DFT results

crystal & case & functional & remark & result \\
\hline
As in place of N at the 180° domain wall on (10-10) in wurtzite AlN & the zigzag inversion boundary IDB*, charge 0, one defect per 185 Å² of wall & HSE06 on r2SCAN+rVV10 geometries & not checked against measurements & magnitude of ΔE between the domains on either side of the wall 0.000 eV \\
4H-silicon carbide & N at an interstitial site complexed with a P-on-Si substitution, 4H polytype, charge +1, spin 1/2, on the quasi-cubic site of Si, about C1 symmetry, nucleus: C with 1 P at 1.80 Å and 3 Si at 1.88 to 1.93 Å, 2.72 Å from the atom with the most spin & r2SCAN on HSE06 geometries & in a test radical the isotropic part was over 25% off the all-electron value & isotropic ¹³C hyperfine coupling constant 19.9 MHz; ¹³C anisotropic hyperfine parameter b (A∥ = a + 2b) 3.37 MHz \\
the gas-phase ion-pair formation e⁻ + C3F8 → n-C3F7⁺ + F⁻ + e⁻ & parent molecule: octafluoropropane & PBE0-D3(BJ)//ωB97X-D3(BJ) & not checked against measurements & 0 K thermochemical threshold energy 11.08 eV \\
hydrogen interstitial close to the amorphous HfO2/amorphous InGa3Zn2O8 interface & 0.9 Å inside a-InGa3Zn2O8 from interface 2, coordinated by 1 O (q = +1) or by 1 Hf and 2 Zn (q = -1) & r2SCAN meta-GGA & one site in one model; one charge is only metastable; the glass itself may hold the carrier; the same calculation in HSE06 missed its lab check & Et − Ev (+1/-1), a-InGa3Zn2O8 2.59 eV \\
the Σ3 (11-1)/(-1-15)[1-10] asymmetric tilt grain boundary in fcc Ag & - & DFT (PBEsol) & the same calculation in r2SCAN missed its lab check; a lower structure may exist; may depend on the cell's size; the boundary is a wide layer & grain-boundary energy, γGB 0.522 J/m^2 \\
Ag substituting for Pt in free-standing monolayer 1T-PtSe2 & - & HSE06 hybrid DFT & a hybrid suits the metal reservoir poorly; not checked against measurements & formation energy when neutral (from fcc Ag and fcc Pt) 3.04 eV \\
Ti 3-atom cluster supported on TiN(111) with a complete O layer occupying the next layer of N sites & best structure from the search, no reaction with the substrate & r2SCAN+rVV10 & this method missed its lab check; its magnetic state differs between methods; an idealized termination & energy gain per atom on clustering of isolated adatoms (positive if clustering is favorable) -0.61 eV; energy to remove one atom from the cluster as an isolated adatom -0.87 eV; excess energy per atom relative to the bulk metal 0.23 eV; Eb = (E_slab + n E_atom − E_cluster/slab)/n 4.64 eV \\
pristine (0001) facet of Co & ordered monolayer of the phosphonic acid C12H27O3P (R-PO(OH)2 → RPO3* + H2, R = dodecyl), 3.81 molecules/nm², 1 per cell & rev-vdW-DF2 & this kind of calculation missed its lab check; such tilts were far too large & tilt angle of the tails relative to the surface normal 45 ° \\
formation of IrO* and chd* from IrO(chd)* on the Ir(111) facet & chd: 1,3-cyclohexadiene & harmonic transition-state theory on optB88-vdW//rev-vdW-DF2 & the same calculation in rev-vdW-DF2 missed its lab check on barriers & log10(k1/s⁻¹), forward step, T = 200 °C -2.4; log10(k1/s⁻¹), forward step, T = 300 °C 0.2; log10(k1/s⁻¹), forward step, T = 400 °C 2.0; log₁₀(k_−1/s⁻¹), reverse step, per site with θ = 1 for each reacting adsorbate, T = 300 °C -5.6 \\
aqueous-phase H2O2 oxidation of the Si-Si bond in SiF2-Si on a silicon (100) surface modeled by an edge of a ten-atom silicon cage with H termination & with 3 extra water molecules treated explicitly, 1 mol L⁻¹ etchant, oxidation via a multistep mechanism & ωB97M-V/C-PCM//B3LYP-D4 & this method missed its lab check & Gibbs free energy of the reactant complex relative to the separated reactants at 25 °C 33.2 kJ/mol; Gibbs free energy of the intermediate (adduct) relative to the separated reactants at 25 °C 47.7 kJ/mol; Gibbs energy at 25 °C of the second activated complex (formation of Si–O, scission of Si–Si and O–O, transfer of hydrogen) taking the separated reactants as zero 67.2 kJ/mol; product-complex free energy at 25 °C, referenced to the free reactants -493.5 kJ/mol \\
the aqueous conversion of [MoF(OH)4(H2O)]⁻ (distorted octahedral, triplet) to [MoF(OH)4]⁻ (trigonal bipyramidal, triplet) & balanced by liquid water & r2SCAN-D4/SMD//B3LYP-D4 with no outer waters & not checked against measurements & ΔG⦵ at 25 °C -11.9 kJ/mol \\
amorphous indium gallium zinc oxide with an atomic ratio of In:Ga:Zn = 2:1:1 & Ga atom (bonded to 5 O at 1.86 to 2.11 Å), quenched sample no. 2, free of defects & LAK on r2SCAN geometries & such values missed their lab check; a learned potential made the glass & C_Q(⁷¹Ga) -15.6 MHz \\